Computed values

formula & system & functional & remark & result \\
\hline
wurtzite-type AlN with gallium substituted on 12.5% and gadolinium on 12.5% of the cation sites & stress-free, one quasi-random Al36Ga6Gd6N48 cell, single domain & r²SCAN+rVV10 & not checked against measurements & elastic constant C11 322 GPa; elastic constant C12 135 GPa; elastic constant C13 116 GPa; elastic constant C33 313 GPa; elastic constant C44 92 GPa \\
Mg-substituted wurtzite ZnO (58.3% cation-site substitution) & stress-free, one quasi-random Mg28Zn20O48 cell, single domain & DFT (LDA) & not checked against measurements & elastic constant C11 209 GPa; elastic constant C12 121 GPa; elastic constant C13 110 GPa; elastic constant C33 177 GPa; elastic constant C44 47 GPa \\
wurtzite AlN with Ca on 8.33% of the cation sites and Ti on 8.33% of the cation sites & (0001) film at 0% biaxial strain, one quasi-random Al40Ca4Ti4N48 cell, single domain & DFT (LDA) & not checked against measurements & elastic constant C11 331 GPa; elastic constant C12 145 GPa; elastic constant C13 124 GPa; elastic constant C33 283 GPa; elastic constant C44 98 GPa \\
charge-compensated Gd/Sc co-doped polar orthorhombic Hf$_{0.5}$Zr$_{0.5}$O$_{2}$ (Pca2_1) with Gd on 6.25% and Sc on 6.25% of cation sites and vacancies on 3.12% of O sites & stress-free, one quasi-random Hf14Zr14Gd2Sc2O62 cell, single domain, axis 1 the long one and 3 along the polarization as counted from fluorite & hybrid DFT (HSE06) & not checked against measurements; the polar phase is strongly distorted & elastic constant C11 304 GPa; elastic constant C22 410 GPa; elastic constant C33 405 GPa; elastic constant C23 131 GPa; elastic constant C13 92 GPa; elastic constant C12 117 GPa \\
Y-doped ferroelectric orthorhombic HfO$_{2}$ (Pca2_1, 12.5% of cation sites) with charge-compensating vacancies on 3.12% of the O sites and the dopants successively filling adjacent cation planes perpendicular to the a axis & stress-free, Hf28Y4O62 cell, single domain, axis 1 the long one and 3 along the polarization as counted from fluorite & DFT (r2SCAN) & not checked against measurements & elastic constant C11 362 GPa; elastic constant C22 392 GPa; elastic constant C33 388 GPa; elastic constant C23 130 GPa; elastic constant C13 114 GPa; elastic constant C12 145 GPa \\
polar orthorhombic (Pca21) ZrO2 with Sr on 3.12% of the cation sites and compensating vacancies on 1.56% of the O sites & (111) film at -1% biaxial strain, one quasi-random Zr31SrO63 cell, single domain, axis 1 the long one and 3 along the polarization as counted from fluorite & DFT (PBEsol) & not checked against measurements & elastic constant C11 369 GPa; elastic constant C22 356 GPa; elastic constant C33 348 GPa; elastic constant C23 121 GPa; elastic constant C13 120 GPa; elastic constant C12 151 GPa \\
polar o-HfO$_{2}$ with 18.8% of the cations replaced by Cr and 4.69% of the O sites left vacant as compensation & stress-free, one quasi-random Hf26Cr6O61 cell, single domain, axis 1 the long one and 3 along the polarization as counted from fluorite & DFT (r2SCAN) & not checked against measurements & elastic constant C11 271 GPa; elastic constant C22 363 GPa; elastic constant C33 346 GPa; elastic constant C23 113 GPa; elastic constant C13 77 GPa; elastic constant C12 118 GPa \\
wurtzite-type AlN with gallium substituted on 8.33% and lutetium on 8.33% of the cation sites & stress-free, one quasi-random Al40Ga4Lu4N48 cell, single domain & hybrid DFT (HSE06) & not checked against measurements & elastic constant C11 361 GPa; elastic constant C12 140 GPa; elastic constant C13 115 GPa; elastic constant C33 335 GPa; elastic constant C44 107 GPa \\
Sc-substituted wurtzite AlN (8.33% cation-site substitution) & (0001) film at -2% biaxial strain, one quasi-random Al44Sc4N48 cell, single domain & DFT (LDA) & not checked against measurements & elastic constant C11 398 GPa; elastic constant C12 173 GPa; elastic constant C13 128 GPa; elastic constant C33 375 GPa; elastic constant C44 99 GPa \\
ZrO$_{2}$ (polar orthorhombic, No. 29) doped with Sc on 3.12% of cation sites and F on 1.56% of anion sites & stress-free, one quasi-random Zr31ScO63F cell, single domain, axis 1 the long one and 3 along the polarization as counted from fluorite & DFT (PBEsol) & not checked against measurements & elastic constant C11 363 GPa; elastic constant C22 372 GPa; elastic constant C33 363 GPa; elastic constant C23 125 GPa; elastic constant C13 110 GPa; elastic constant C12 144 GPa \\
wurtzite-type AlN with boron substituted on 8.33% and gadolinium on 8.33% of the cation sites & stress-free, one quasi-random Al40B4Gd4N48 cell, single domain & hybrid DFT (HSE06) & not checked against measurements & elastic constant C11 332 GPa; elastic constant C12 129 GPa; elastic constant C13 121 GPa; elastic constant C33 324 GPa; elastic constant C44 102 GPa \\
wurtzite Al$_{0.75}$Sc$_{0.25}$N with oxygen substituted on 6.25% of anion sites and a compensating cation-vacancy concentration of 2.08% of cation sites & stress-free, one quasi-random Al35Sc12N45O3 cell, single domain & DFT (PBEsol) & not checked against measurements & elastic constant C11 298 GPa; elastic constant C12 141 GPa; elastic constant C13 119 GPa; elastic constant C33 227 GPa; elastic constant C44 93 GPa \\
ZrO$_{2}$ (polar orthorhombic, No. 29) doped with La on 12.5% of cation sites and F on 6.25% of anion sites & stress-free, one quasi-random Zr28La4O60F4 cell, single domain, axis 1 the long one and 3 along the polarization as counted from fluorite & DFT (r2SCAN) & not checked against measurements & elastic constant C11 282 GPa; elastic constant C22 333 GPa; elastic constant C33 346 GPa; elastic constant C23 128 GPa; elastic constant C13 97 GPa; elastic constant C12 113 GPa \\
Sc-substituted wurtzite AlN (16.7% cation-site substitution) & (0001) film at -2% biaxial strain, one quasi-random Al40Sc8N48 cell, single domain & DFT (r2SCAN) & not checked against measurements & elastic constant C11 379 GPa; elastic constant C12 166 GPa; elastic constant C13 127 GPa; elastic constant C33 342 GPa; elastic constant C44 99 GPa \\
Ga-substituted wurtzite Al$_{0.75}$Sc$_{0.25}$N (25% cation-site substitution) & stress-free, one quasi-random Al24Sc12Ga12N48 cell, single domain & DFT (r2SCAN) & not checked against measurements & elastic constant C11 320 GPa; elastic constant C12 142 GPa; elastic constant C13 123 GPa; elastic constant C33 265 GPa; elastic constant C44 97 GPa \\
silicon-doped wurtzite Al$_{0.75}$Sc$_{0.25}$N (6.25% of the cation sites) with 2.08% compensating cation vacancies & (0001) film at +1% biaxial strain, one quasi-random Al32Sc12Si3N48 cell, single domain & DFT (r2SCAN) & not checked against measurements & elastic constant C11 311 GPa; elastic constant C12 131 GPa; elastic constant C13 115 GPa; elastic constant C33 221 GPa; elastic constant C44 107 GPa \\
wurtzite-type AlN with calcium substituted on 4.17% and silicon on 4.17% of the cation sites & stress-free, one quasi-random Al44Ca2Si2N48 cell, single domain & DFT (LDA) & not checked against measurements & elastic constant C11 372 GPa; elastic constant C12 141 GPa; elastic constant C13 115 GPa; elastic constant C33 350 GPa; elastic constant C44 108 GPa \\
Ca-substituted wurtzite ZnO (8.33% cation-site substitution) & (0001) film at 0% biaxial strain, one quasi-random Zn44Ca4O48 cell, single domain & DFT (r2SCAN) & not checked against measurements & elastic constant C11 197 GPa; elastic constant C12 124 GPa; elastic constant C13 110 GPa; elastic constant C33 185 GPa; elastic constant C44 37 GPa \\
oxygen-deficient ferroelectric o-phase HfO$_{2}$ (Pca2_1), uncompensated, O-site vacancy fraction 1.56% & (111) film at +2% biaxial strain, Hf32O63 cell, single domain, axis 1 the long one and 3 along the polarization as counted from fluorite & DFT (PBEsol) & not checked against measurements & elastic constant C11 321 GPa; elastic constant C22 373 GPa; elastic constant C33 364 GPa; elastic constant C23 114 GPa; elastic constant C13 88 GPa; elastic constant C12 117 GPa \\
Lu-substituted wurtzite Al$_{0.75}$Sc$_{0.25}$N (4.17% cation-site substitution) & stress-free, one quasi-random Al34Sc12Lu2N48 cell, single domain & r²SCAN+rVV10 & not checked against measurements & elastic constant C11 318 GPa; elastic constant C12 148 GPa; elastic constant C13 130 GPa; elastic constant C33 239 GPa; elastic constant C44 102 GPa \\
wurtzite Al0.67Sc0.33N with Ti on 2.08% of the cation sites and C on 2.08% of the anion sites & stress-free, one quasi-random Al31Sc16TiCN47 cell, single domain & DFT (r2SCAN) & not checked against measurements & elastic constant C11 311 GPa; elastic constant C12 148 GPa; elastic constant C13 132 GPa; elastic constant C33 206 GPa; elastic constant C44 104 GPa \\
Pca21-phase Hf$_{0.5}$Zr$_{0.5}$O$_{2}$ with scandium on 6.25% of its cation sites, 1.56% of its O sites vacant to compensate and a further 3.12% vacant without compensation & stress-free, one quasi-random Hf15Zr15Sc2O61 cell, single domain, axis 1 the long one and 3 along the polarization as counted from fluorite & hybrid DFT (HSE06) & not checked against measurements & elastic constant C11 342 GPa; elastic constant C22 386 GPa; elastic constant C33 383 GPa; elastic constant C23 127 GPa; elastic constant C13 102 GPa; elastic constant C12 134 GPa \\
wurtzite Al0.67Sc0.33N with B on 16.7% of the cation sites & (0001) film at +2% biaxial strain, one quasi-random Al24Sc16B8N48 cell, single domain & DFT (PBEsol) & not checked against measurements & elastic constant C11 240 GPa; elastic constant C12 124 GPa; elastic constant C13 116 GPa; elastic constant C33 152 GPa; elastic constant C44 100 GPa \\
polar orthorhombic (Pca21) Hf0.5Zr0.5O2 with Ce on 12.5% of the cation sites & (111) film at -2% biaxial strain, one quasi-random Hf14Zr14Ce4O64 cell, single domain, axis 1 the long one and 3 along the polarization as counted from fluorite & DFT (r2SCAN) & not checked against measurements & elastic constant C11 382 GPa; elastic constant C22 402 GPa; elastic constant C33 396 GPa; elastic constant C23 146 GPa; elastic constant C13 134 GPa; elastic constant C12 161 GPa \\
wurtzite Al0.83Sc0.17N with Gd on 12.5% of the cation sites & stress-free, one quasi-random Al34Sc8Gd6N48 cell, single domain & DFT (r2SCAN) & not checked against measurements & elastic constant C11 284 GPa; elastic constant C12 141 GPa; elastic constant C13 122 GPa; elastic constant C33 237 GPa; elastic constant C44 92 GPa \\
wurtzite-type AlN with zinc substituted on 16.7% and silicon on 16.7% of the cation sites & (0001) film at -2% biaxial strain, one quasi-random Al32Zn8Si8N48 cell, single domain & DFT (r2SCAN) & not checked against measurements & elastic constant C11 422 GPa; elastic constant C12 164 GPa; elastic constant C13 110 GPa; elastic constant C33 438 GPa; elastic constant C44 105 GPa \\
Pca2₁ HfO$_{2}$ with Ce on 6.25% of cation sites, the dopants filling neighbouring cation planes one after another along b & stress-free, Hf30Ce2O64 cell, single domain, axis 1 the long one and 3 along the polarization as counted from fluorite & hybrid DFT (HSE06) & not checked against measurements & elastic constant C11 367 GPa; elastic constant C22 414 GPa; elastic constant C33 405 GPa; elastic constant C23 134 GPa; elastic constant C13 107 GPa; elastic constant C12 144 GPa \\
charge-compensated wurtzite GaN with 2.08% of the cation sites and 2.08% of the N sites vacant & stress-free, Ga47N47 cell, single domain & DFT (r2SCAN) & - & elastic constant C11 329 GPa; elastic constant C12 122 GPa; elastic constant C13 88 GPa; elastic constant C33 360 GPa; elastic constant C44 87 GPa \\
Zn/O co-substituted wurtzite GaN (2.08% of cation sites Zn, 2.08% of anion sites O) & stress-free, one quasi-random Ga47ZnN47O cell, single domain & hybrid DFT (HSE06) & not checked against measurements & elastic constant C11 362 GPa; elastic constant C12 133 GPa; elastic constant C13 97 GPa; elastic constant C33 396 GPa; elastic constant C44 98 GPa \\
wurtzite Al0.67Sc0.33N with Ga on 16.7% of the cation sites & (0001) film at +2% biaxial strain, one quasi-random Al24Sc16Ga8N48 cell, single domain & DFT (LDA) & not checked against measurements & elastic constant C11 291 GPa; elastic constant C12 147 GPa; elastic constant C13 133 GPa; elastic constant C33 157 GPa; elastic constant C44 109 GPa \\
wurtzite-type AlN with zinc substituted on 25% and zirconium on 25% of the cation sites & stress-free, one quasi-random Al24Zn12Zr12N48 cell, single domain & hybrid DFT (HSE06) & not checked against measurements & elastic constant C11 277 GPa; elastic constant C12 139 GPa; elastic constant C13 122 GPa; elastic constant C33 198 GPa; elastic constant C44 87 GPa \\
polar orthorhombic (Pca21) ZrO2 with Ti on 12.5% of the cation sites & (001) film at -2% biaxial strain, one quasi-random Zr28Ti4O64 cell, single domain, axis 1 the long one and 3 along the polarization as counted from fluorite & r²SCAN+rVV10 & not checked against measurements & elastic constant C11 419 GPa; elastic constant C22 382 GPa; elastic constant C33 394 GPa; elastic constant C23 140 GPa; elastic constant C13 120 GPa; elastic constant C12 179 GPa \\